Calculated properties

Ta<sub>6</sub>Fe<sub>7</sub> μ phase by r2SCAN meta-GGA -> ⟨V<sub>Bader</sub>⟩(Ta) 15.8 Å3, ⟨V<sub>Bader</sub>⟩(Fe) 13.0 Å3
Pd<sub>3</sub>Pt<sub>4</sub>In<sub>2</sub> [#12] by r2SCAN meta-GGA -> ⟨V<sub>Bader</sub>⟩(Pd) 15.3 Å3, ⟨V<sub>Bader</sub>⟩(Pt) 17.8 Å3, ⟨V<sub>Bader</sub>⟩(In) 13.5 Å3
Na2PaSb2Se6 [C2/m] by r2SCAN+rVV10 -> ⟨V<sub>Bader</sub>⟩(Na) 9.7 Å3, ⟨V<sub>Bader</sub>⟩(Pa) 21.6 Å3, ⟨V<sub>Bader</sub>⟩(Sb) 22.0 Å3, ⟨V<sub>Bader</sub>⟩(Se) 36.6 Å3
LaSc<sub>2</sub>Zr [#160] by r2SCAN meta-GGA -> ⟨V<sub>Bader</sub>⟩(La) 33.9 Å3, ⟨V<sub>Bader</sub>⟩(Sc) 18.9 Å3, ⟨V<sub>Bader</sub>⟩(Zr) 35.0 Å3
Cs<sub>2</sub>HfI<sub>5</sub>Cl [#107] by r2SCAN+rVV10 -> ⟨V<sub>Bader</sub>⟩(Cs) 40.0 Å3, ⟨V<sub>Bader</sub>⟩(Hf) 13.5 Å3, ⟨V<sub>Bader</sub>⟩(I) 48.9 Å3, ⟨V<sub>Bader</sub>⟩(Cl) 36.3 Å3
Pt2HfIn [P63/mmc] by r2SCAN meta-GGA -> ⟨V<sub>Bader</sub>⟩(Pt) 22.0 Å3, ⟨V<sub>Bader</sub>⟩(Hf) 13.8 Å3, ⟨V<sub>Bader</sub>⟩(In) 16.2 Å3
(NH4)2BeF4 [Pnma] by r2SCAN+rVV10 -> ⟨V<sub>Bader</sub>⟩(N) 15.0 Å3, ⟨V<sub>Bader</sub>⟩(H) 2.4 Å3, ⟨V<sub>Bader</sub>⟩(Be) 1.3 Å3, ⟨V<sub>Bader</sub>⟩(F) 15.7 Å3
K<sub>3</sub>Be<sub>2</sub>PaO<sub>6</sub> [#164] by r2SCAN meta-GGA -> ⟨V<sub>Bader</sub>⟩(K) 20.6 Å3, ⟨V<sub>Bader</sub>⟩(Be) 1.7 Å3, ⟨V<sub>Bader</sub>⟩(Pa) 15.5 Å3, ⟨V<sub>Bader</sub>⟩(O) 18.2 Å3
Sc<sub>10</sub>C<sub>3</sub>Sb<sub>4</sub> [#139] by r2SCAN meta-GGA -> ⟨V<sub>Bader</sub>⟩(Sc) 11.7 Å3, ⟨V<sub>Bader</sub>⟩(C) 17.1 Å3, ⟨V<sub>Bader</sub>⟩(Sb) 40.4 Å3
La<sub>2</sub>Pt<sub>4</sub>In<sub>3</sub>Sn [#115] by r2SCAN meta-GGA -> ⟨V<sub>Bader</sub>⟩(La) 23.3 Å3, ⟨V<sub>Bader</sub>⟩(Pt) 26.4 Å3, ⟨V<sub>Bader</sub>⟩(In) 18.6 Å3, ⟨V<sub>Bader</sub>⟩(Sn) 21.1 Å3
MgZrTi<sub>2</sub> [#99] by r2SCAN meta-GGA -> ⟨V<sub>Bader</sub>⟩(Mg) 10.1 Å3, ⟨V<sub>Bader</sub>⟩(Zr) 28.4 Å3, ⟨V<sub>Bader</sub>⟩(Ti) 20.8 Å3
TiMn<sub>12</sub> [#115] by r2SCAN meta-GGA -> ⟨V<sub>Bader</sub>⟩(Ti) 13.6 Å3, ⟨V<sub>Bader</sub>⟩(Mn) 15.0 Å3